Task: estimate the DFT-r2SCAN result for Ba4Au3Al [Pmm2, no. 25] (remark: metallic, and in good metals electrons carry most of the heat).
Answer: B/G ratio 2.54, longitudinal acoustic velocity 2.48 km s⁻¹, shear wave velocity 1.26 km s⁻¹, average sound velocity 1.41 km s⁻¹, Debye temperature TD 129 K and κ_min 0.26 W m-1 K-1

Task: estimate the r2SCAN+rVV10 result for C12H12CuN12 [C2/c, no. 15].
Answer: B/G ratio 2.46, longitudinal acoustic velocity 3.85 km s⁻¹, shear wave velocity 1.98 km s⁻¹, average sound velocity 2.21 km s⁻¹, Debye temperature TD 310 K and κ_min 0.96 W m-1 K-1

Q: What does DFT-r2SCAN give for HgZn(AsO4)(OH) [Pnma, no. 62]?
A: The B/G ratio is 2.15, the longitudinal acoustic velocity is 4.27 km s⁻¹, the shear wave velocity is 2.29 km s⁻¹, the average sound velocity is 2.56 km s⁻¹, the Debye temperature TD is 336 K and the κ_min is 0.96 W m-1 K-1.

Task: estimate the DFT-r2SCAN result for Zr6ZnSb2 [P-62m, no. 189] (remark: metallic, and in good metals electrons carry most of the heat).
Answer: B/G ratio 1.77, longitudinal acoustic velocity 5.32 km s⁻¹, shear wave velocity 3.02 km s⁻¹, average sound velocity 3.35 km s⁻¹, Debye temperature TD 357 K and κ_min 0.81 W m-1 K-1

Q: What does DFT-r2SCAN give for Ca3Cu7Zn2 [R-3m, no. 166] (remark: metallic, and in good metals electrons carry most of the heat)?
A: The B/G ratio is 3.14, the longitudinal acoustic velocity is 4.40 km s⁻¹, the shear wave velocity is 2.08 km s⁻¹, the average sound velocity is 2.34 km s⁻¹, the Debye temperature TD is 275 K and the κ_min is 0.74 W m-1 K-1.

Q: What does DFT-r2SCAN give for La2FeN3 [Immm, no. 71]?
A: The B/G ratio is 1.85, the longitudinal acoustic velocity is 6.21 km s⁻¹, the shear wave velocity is 3.48 km s⁻¹, the average sound velocity is 3.87 km s⁻¹, the Debye temperature TD is 468 K and the κ_min is 1.2 W m-1 K-1.

Q: What does DFT-r2SCAN give for LaInO3 [P63/mmc]?
A: The B/G ratio is 2.58, the longitudinal acoustic velocity is 5.80 km s⁻¹, the shear wave velocity is 2.93 km s⁻¹, the average sound velocity is 3.28 km s⁻¹, the Debye temperature TD is 390 K and the κ_min is 1.0 W m-1 K-1.

Task: estimate the r2SCAN+rVV10 result for C24H21F2NO3 [P1, no. 1].
Answer: B/G ratio 2.14, longitudinal acoustic velocity 3.92 km s⁻¹, shear wave velocity 2.10 km s⁻¹, average sound velocity 2.35 km s⁻¹, Debye temperature TD 335 K and κ_min 1.0 W m-1 K-1